compound; space group; theory; resistivity times mean free path along worst axis [×10⁻¹⁶ Ω m²]
Ba3PdP4; Immm; r2SCAN+rVV10; 385